Simulation summary

Crystal; System; Theory; Remark; Minimum energy thermochemically required for the reaction at 0 K [eV]
RuCl2(CO)⁻ formation through loss of neutral CO in DEA to gaseous RuCl2(CO)2; -; CCSD(T)//ωB97X-D3(BJ); not checked against measurements; -1.70
gas-phase dissociative ionization e⁻ + Al(C5Me5)Me2 → Al(C5Me5)Me⁺ + CH3 + 2 e⁻; -; B2GP-PLYP-D3(BJ)//ωB97X-D3(BJ); not checked against measurements; 7.77
gas-phase dissociative electron attachment e⁻ + HfF4(PMe3) → HfF3(PMe3)⁻ + F; -; B2GP-PLYP-D3(BJ)//ωB97X-D3(BJ); not checked against measurements; 6.58
the gas-phase dissociative electron attachment e⁻ + SiCl2(NiPr2) → SiCl2 + NiPr2⁻; -; PBE0-D3(BJ)//ωB97X-D3(BJ); not checked against measurements; 1.62
gas-phase dissociative electron attachment e⁻ + P(OMe)3 → P(OMe)2⁻ + OCH3; -; B2GP-PLYP-D3(BJ)//ωB97X-D3(BJ); not checked against measurements; 3.42
gas-phase electron-impact dissociative ionization NiCl + e⁻ → Cl⁺ + Ni + 2e⁻; -; B2GP-PLYP-D3(BJ)//ωB97X-D3(BJ); "not checked against measurements; the double hybrid and the other functionals disagree; spin-contaminated; an electronic state is unsure"; 15.71
the gas-phase dissociative ionization e⁻ + CO(OH)2 → HOCO + OH⁺ + 2 e⁻; parent molecule: carbonic acid; r²SCAN-D4//ωB97X-D3(BJ); -; 17.63
gas-phase dissociative ionization e⁻ + SiMe2(nPr) → SiMe(nPr)⁺ + CH3 + 2 e⁻; -; CCSD(T)//ωB97X-D3(BJ); not checked against measurements; 10.21